First-principles data

Ta at the coincidence interface of Ru(0001) with bcc Ta(110), most stable site, one solute atom per 0.76 nm², matched at 6:5 surface cells, rotated by 19.5°, Ta strained by 0.2% and -1.8%
functional: DFT-r2SCAN
remark: an idealized interface, with no sites tried inside the Ta
shortest Ta-Ru distance from the solute: 2.64 Å
Bader charge of the tantalum solute: 1.41 e
Voronoi volume of the Ta solute: 14.0 Å3

Ta at the (10-11)[1-210] symmetric tilt grain boundary in hcp Ru, most stable site, one solute atom per 0.66 nm²
functional: DFT-r2SCAN
shortest Ta-Ru distance from the solute: 2.64 Å
Bader charge of the tantalum solute: 1.41 e
Voronoi volume of the Ta solute: 14.6 Å3